Calculated properties

Ba2ClF3 in Pn-3m by DFT (LDA) (remark: doubtful: the cell and its end members may not have kept one structure) => energy of mixing from BaF2 and BaCl2 in the Fm-3m structure 194.8 meV/atom